Calculated properties

Nb-V compound NbV5 (P-3m1), uniaxial strain ∥ [0001]: +2%, transverse dimensions constant by MACE-MPA-0 (machine-learned potential) -> energy relative to the unstrained cell 3.259 meV/atom, uniaxial stress, positive in tension 3.625 GPa
Ba4SrCdN2Bi2 (Cmmm) by AM05 -> calculated band gap 0.0 eV
TaMnAl2 (P4/mmm) by GGA-PBEsol -> volume 14 Å³/atom
Sc3Sn (Pm-3m) by r²SCAN -> calculated band gap 0.0 eV